Simulation summary

When a Ga atom (bonded to 4 O and 1 H; to 4 O without the defect; 1.83 Å from the defect) at interstitial H (charge -1; as H on metal; nearest metals Ga at 1.6 Å, Ga at 1.8 Å, Ga at 3.3 Å, Ga at 3.3 Å and Ga at 3.4 Å) in amorphous-phase Ga2O3 is calculated with HSE06 on r2SCAN geometries (remark: such values missed their lab check; a learned potential made the glass; usually not the lowest form at this charge), the quadrupole interaction constant C_Q of the ⁷¹Ga nucleus is -19.1 MHz.
We ran r2SCAN+rVV10 on the reaction Zn-O + H2 → Zn-H + H-O of one molecule with one Zn-O bond in vitreous Zn2SiO4 (mean over 3 typical bonds) (remark: this method missed its lab check on reaction energies; a learned potential made the glass; the search is unsure in glasses with a metal; reducing the cations instead may be far more favourable) and found that its product-state energy with the free molecule plus empty glass as the zero of energy (negative = more stable) is 1.44 eV.
When the Be–H complex (Be_B–H_i) in zinc-blende boron nitride (charge 0, Cs symmetry, local vibrational mode: the 2nd highest of 2, a bend or wag of H across its bond to N) is calculated with DFT (r2SCAN), the harmonic wavenumber is 1738 cm-1, the harmonic vibrational frequency of the deuterated defect (H → D) is 1340 cm-1 and the harmonic vibrational frequency with one ¹⁴N atom 1.02 Å from the defect's H replaced by ¹⁵N is 1734 cm-1.
We ran DD-PBE0 on HSE06 geometries on Zn on Y's site in cubic Y2O3 (space group Ia-3) (charge +2, spin 3/2, on the Y site with 6 O at a mean 2.28 Å, about C3 symmetry, nucleus: Zn with 3 O at 1.94 Å, part of the defect, 2.91 Å from the atom with the most spin) (remark: a lower, rearranged state exists; the ground state is unsure; the isotropic part lacks core polarization) and found that its a_iso(⁶⁷Zn) is -5.85 MHz and its b(⁶⁷Zn) (hyperfine convention A∥ = a + 2b) is 0.12 MHz.
When a C atom (in C2HF3O2; bonded to 2 O and C, and to C of the surface) of reacted CF3COOH (turned into C3H4F3O2 (with CH3 from the slab, on Si)) on amorphous SiO2 terminated with 2.1 OSiMe3 and 2.1 OH per nm² (coverage 0.69 per nm²) is calculated with r2SCAN ΔSCF on r2SCAN+rVV10 geometries (remark: not checked against measurements; one small patch, and a learned potential made the glass; the surface is metastable, as it has a lower form; other products may be lower), the C 1s core-level shift (CLS) from the line of C with bonds to 2 O and to C in gas-phase CF3COOH is -2.92 eV, the ΔBE_initial-state(C 1s) vs. C bonded to 2 O and C in CF3COOH(g) is -1.39 eV and the final-state contribution to the C 1s core-level shift relative to C bonded to 2 O and C in gas-phase CF3COOH is -1.53 eV.
We ran PBEsol ΔSCF on r2SCAN+rVV10 geometries on a C atom (bonded to 3 H and C; one of 2 alike) of intact adsorbed iPrOH on amorphous HfO2 with 6.7 F atoms/nm² (coverage 0.84 per nm²) (remark: its lab check passed, but had no case like this; one small patch, and a learned potential made the glass; the surface is metastable, as it has a lower form; a bond of the surface opens) and found that its EB(C 1s) (adsorbate-free surface E_vac = 0, calibrated to one experimental line) is 290.81 eV.
When the etch step (*Ge)GeF3 + H(g) → *Ge• + GeHF3(g) (H• breaking the last Ge-Ge back bond) on Ge(111):H with one H per top Ge (1.25 nm² cell) is calculated with HSE06-D3(BJ)//r2SCAN+rVV10 with a ωB97M-V cluster correction (remark: r2SCAN+rVV10 missed its lab check on barriers; no saddle was found; semilocal DFT tends to lower or remove radicals' barriers), the effective barrier including desorption, defined as the largest rise from any state to a later state is 0.30 eV.
We ran r2SCAN+rVV10 on a surface N atom (bonded to H and 2 Si, and to Al of the adsorbate; 0.8 Å below the adsorbate-free surface's top heavy atom) beside intact adsorbed AlMe3 on amorphous Si3N4 with 4.3 F and 4.3 NH per nm² (coverage 0.86 per nm²) (remark: one small patch, and a learned potential made the glass; the surface is metastable, as it has a lower form) and found that its bonded N–H distance is 1.02 Å, its d_min(N–Si) is 1.78 Å, its d_max(N–Si) is 1.80 Å and its N–Al(ads) bond length is 2.09 Å.
We ran binary-encounter-Bethe (BEB) theory on G0W0 levels//ωB97X-D3(BJ) on gaseous Se(iPr)Cl (name: chloro(isopropyl)selenium) (remark: not checked against measurements) and found that its electron-impact TICS at 70 eV is 16.7 Å², its electron-impact TICS at 100 eV is 15.9 Å², its electron-impact TICS at 200 eV is 12.2 Å², its electron-impact TICS at 500 eV is 6.95 Å² and its electron-impact TICS at 1000 eV is 4.16 Å².
When a supported Co_3 cluster on bare hex-La2O3(0001) (unreacted with the surface) is calculated with r2SCAN+rVV10 (remark: this method missed its lab check), the total energy difference, heaped or upright configuration minus flat-lying configuration is 0.88 eV.
We ran harmonic transition-state theory on optB88-vdW//rev-vdW-DF2 on NH decomposition (NH* → H* + N*) over Ru(10-15) already covered by 8.9 NH per nm² (1.35 nm² cell) (remark: the same calculation in rev-vdW-DF2 missed its lab check on clean surfaces' barriers; the layer rearranges into a higher form than its reference, and a lower one may exist) and found that its log10 of the forward rate constant in s⁻¹ at 200 °C is 4.6, its log10 of the forward rate constant in s⁻¹ at 300 °C is 6.2, its log10 of the forward rate constant in s⁻¹ at 400 °C is 7.3 and its log10(k_rev/s⁻¹) at 300 °C, per site at unit coverages is 5.5.
When the reaction P=O + H2 → P(H)-OH of one molecule with one P=O bond in borophosphosilicate glass with three B and two P to 14 Si (modelled as Si28B6P4O75) (mean over 3 typical bonds) is calculated with r2SCAN+rVV10 (remark: barely checked against measurements; the glass is a bond-switching model; probably about 0.2 eV too low, to judge by coupled cluster on molecules), the energy of the activated complex relative to the free gas and the bare glass is 2.15 eV and the Ea (from the molecule's lowest state next to the bond) is 2.12 eV.
When an O atom (bonded to 3 In; 3.39 Å from the defect) at an O vacancy holding two H (charge 0; as two H on metals; the missing O was bonded to 4 In; nearest metals In at 1.9 Å, In at 2.1 Å, In at 2.4 Å, In at 2.6 Å and In at 3.4 Å) in amorphous In-Zn oxide (In:Zn = 2:1) is calculated with DFT (r2SCAN) (remark: such values missed their lab check; a learned potential made the glass), the ¹⁷O NMR quadrupolar coupling parameter C_Q is 5.57 MHz and the ηQ is 0.48.
When the W–H complex (W_Hf–H_i) in HZO (space group Pc, monoclinic) (net spin 1 μB at charge +2 and 2 μB at charge +1, in a metastable form at charge +2) is calculated with HISS (remark: the pair isn't bound at some charges), the generalized coordinate change ΔQ, charge states +2/+1 is 1.34 amu^½ Å and the peak atomic displacement for the +2/+1 charge-state pair is 0.09 Å.
When HCOOH* → HCOO* + H* on Cp-precovered Rh(211) (1.7 Cp/nm²) (1.78 nm² cell) is calculated with RPBE//rev-vdW-DF2 (remark: the search may have missed a lower arrangement of the layer; any barrier to entering the layer is left out), the transition-state energy referenced to the vapor-phase reactant is 0.17 eV.
We ran harmonic transition-state theory on rev-vdW-DF2 on oxygen-assisted abstraction (CH3)2NNH2* + O* → CH3N(CH2)NH2* + OH* on Mo(110) precovered with 10.7 O per nm² (1.12 nm² cell) (remark: this method missed its lab check on clean surfaces' barriers; the layer rearranges into a higher form than its reference, and a lower one may exist; the layer has a lower arrangement that the search missed; may be too fast, as any rise to the separated fragments isn't counted) and found that its common logarithm of the rate constant of the forward reaction in s⁻¹ per site, at 200 °C and unit coverages is -7.8, its common logarithm of the rate constant of the forward reaction in s⁻¹ per site, at 300 °C and unit coverages is -4.2 and its common logarithm of the rate constant of the forward reaction in s⁻¹ per site, at 400 °C and unit coverages is -1.7.